| formula | case | functional | work function [eV] |
|---|---|---|---|
| ε-dititanium nitride | (101) facet, 7.7 Å thick film | GGA-PBEsol | 3.04 |